compound & space group & system & functional & remark & result \\
\hline
wurtzite AlN & P6_3mc & lithium atom occupying an aluminum lattice site neighboring an oxygen atom occupying a nitrogen lattice site, charge +1, spin 1, about Cs symmetry, nucleus: O with 3 Al at 1.87 to 1.88 Å and 1 Li at 1.94 Å, part of the defect, 3.45 Å from the atom with the most spin & HSE06 hybrid DFT & - & isotropic part of the ¹⁷O hyperfine tensor 0.32 MHz; ¹⁷O dipolar hyperfine coupling T (A∥ = a_iso + 2T) 0.23 MHz; e²qQ/h for ¹⁷O 2.45 MHz; ηQ 0.08; local spin population from Voronoi analysis 0.003 electrons; p-orbital spin population in the atom's PAW sphere 0.003 electrons \\
amorphous In-Ga mixed oxide with a molar In-to-Ga ratio of 1:1 & - & Ga atom (bonded to 4 O; 2.57 Å from the defect) at interstitial H (charge -1; as H on metal; nearest metals Ga at 1.5 Å, Ga at 2.6 Å, Ga at 2.9 Å, In at 2.9 Å and Ga at 3.0 Å) & LAK on r2SCAN geometries & such values missed their lab check; a learned potential made the glass; usually not the lowest form at this charge; includes a lasting rearrangement of the glass & ⁷¹Ga quadrupolar coupling constant C_Q 35.4 MHz \\
a-SiO2 with a low mass density & - & reaction Si-O + NH3 → Si-NH2 + H-O of one molecule with one Si-O bond, post-reaction structure for one scissile bond (1.63 Å, chosen for a low TS), attacked Si center bound to 4 O, leaving-group O to 2 Si at 125° to the scissile bond & r2SCAN+rVV10 & the glass is a bond-switching model & Si–O distance (attacked atom to leaving atom) 3.04 Å; distance of the molecule's nitrogen atom from the attacked silicon atom 1.72 Å; r(N_mol···H_transferred) 1.59 Å; distance between the leaving-group oxygen and the transferring hydrogen 1.00 Å \\
HfSiO4 & I41/amd & B on Si's site next to F on O's site, charge -1, spin 1/2, about Cs symmetry, nucleus: O with 1 B at 1.46 Å and 2 Hf at 2.09 to 2.21 Å, 1.46 Å from the atom with the most spin, mean of 2 alike & HSE06 hybrid DFT & this charge is never the stable one & isotropic part of the ¹⁷O hyperfine tensor -28.4 MHz; ¹⁷O dipolar hyperfine coupling T (A∥ = a_iso + 2T) -5.42 MHz; e²qQ/h for ¹⁷O -3.93 MHz; ηQ 0.53; local spin population from Voronoi analysis 0.042 electrons; site-projected net spin of s character (PAW sphere) 0.003 electrons \\
the reaction N2O* → NO* + N* on Ru(0001) precovered with 2.5 acac per nm² & - & 1.59 nm² cell, acac: acetylacetonate & rev-vdW-DF2 & this method missed its lab check on clean surfaces' barriers; the clean surface's value is doubtful; the clean surface's cell may differ in width & ΔETS relative to the clean surface (gas-phase reference for both) -0.02 eV \\
amorphous In-Zn mixed oxide with a molar In-to-Zn ratio of 2:1 & - & In atom (neighbours O at 2.06, 2.09, 2.11, 2.20, 2.35 and 2.35 Å; nearest metal In at 2.99 Å; 2.77 Å from the defect) at interstitial H (charge +1; as a hydroxyl; nearest metals Zn at 2.4 Å, In at 2.8 Å, In at 2.8 Å, In at 2.9 Å and In at 3.2 Å) & r2SCAN meta-GGA & such values missed their lab check, which had only other elements; a learned potential made the glass & quadrupole coupling constant C_Q of ¹¹⁵In -231 MHz; asymmetry parameter η of the electric field gradient tensor 0.40 \\
SiH3(NiPr2) adsorbed on bare rutile SnO2(110) & - & coverage 0.78 per nm², intact & r2SCAN+rVV10 & not checked against measurements; depends on the slab's thickness; at best metastable, as a reacted form is lower in r2SCAN+rVV10 & adsorption energy E_ads (negative = exothermic) -1.51 eV \\
Rh & Fm-3m & step along [1-12] on the (110) surface, unreconstructed, one layer high, from the vicinal (11 9 -1) surface with terraces 10.9 Å wide, mean over the Rh atoms with 11 neighbours within 3.20 Å & GGA-PBEsol & - & outward displacement from the bulk position normal to the vicinal surface 0.03 Å; mean bond-length relaxation (d − d_bulk)/d_bulk -0.5 %; centroid of the occupied d-projected DOS with respect to EF -3.00 eV \\